Computed values

La<sub>3</sub>Ru<sub>2</sub>Cu<sub>4</sub> in C2/m by DFT (PBEsol) => volume 20.0 Å^3/atom
Mg2PbMnO6 in R3, neutral O vacancy (site 2 of 2), 40-atom cell by EV93 => net magnetic moment of the simulation cell (spin only) 12 Bohr magnetons, maximum local spin moment 2.785 Bohr magnetons
Pb6STe5 in P-1, Sb substituting for Pb (next to 1 S and 5 Te), 1 in 12 by r2SCAN meta-GGA (remark: doubtful) => substitution energy E<sub>sub</sub> 1.58 eV
IrAl<sub>3</sub> in P6<sub>3</sub>/mmc, Ir-site Ga, 25% Ga substitution by r2SCAN meta-GGA => length of lattice vector a 4.333 Å, unit-cell edge length c 7.667 Å, average distance from the impurity site to the 11 nearest atoms 2.712 Å, relative change in mean atomic volume 1.898 %
ordered W<sub>0.5</sub>Mo<sub>0.5</sub>Se<sub>0.5</sub>Te<sub>1.5</sub> in P-6m2 by HSE06 hybrid DFT => calculated largest E<sub>g</sub> near the Fermi energy 0.808 eV, calculated ε(lowest unoccupied) − ε(highest occupied) 0.808 eV
BeSnPAs in I2<sub>1</sub>2<sub>1</sub>2<sub>1</sub>, Sn-site Bi, 1/10 substitution by r2SCAN meta-GGA => calculated largest E<sub>g</sub> near the Fermi energy 0.328 eV, calculated ε(lowest unoccupied) − ε(highest occupied) 0.178 eV
MgAu<sub>7</sub>Al<sub>2</sub>(110) in I4/mmm, t<sub>film</sub> = 8.5 Å by r2SCAN meta-GGA => specific surface energy 0.97 J m⁻²
KCoCl<sub>3</sub>(10-10) in P6<sub>3</sub>/mmc, t<sub>film</sub> = 11.8 Å by HSE06 hybrid DFT => electron affinity (EA) 2.62 eV